Simulation summary

1. tetragonal ordered Hf0.25Zr0.25Ti0.5PdCuAl (I-42m, No. 121): LAK (remark: doubtful: it includes the strain energy of another functional's geometry) ΔE_mix vs. P-4m2 HfTiPd2Cu2Al2 and P-4m2 ZrTiPd2Cu2Al2 0.108 meV atom⁻¹